Computed values

According to r2SCAN+rVV10, a shorted capacitor of wurtzite Zn0.67Mg0.33O (0001) between Zr(0001) electrodes (8 cation planes thick, ordered alloy with zigzag chains of the rarer cation, hcp Zr strained to fit the film, single domain) (remark: not checked against measurements; an interface reacted; carriers spilled into the film in r2SCAN+rVV10, so barriers and fields reflect a pinned band edge, not the interface) has an out-of-plane zero-field polarization of the structure at the film center, relative to the layered hexagonal phase of 85.1 μC/cm2 and a displacement field D in the middle of the film of 87.1 μC/cm2.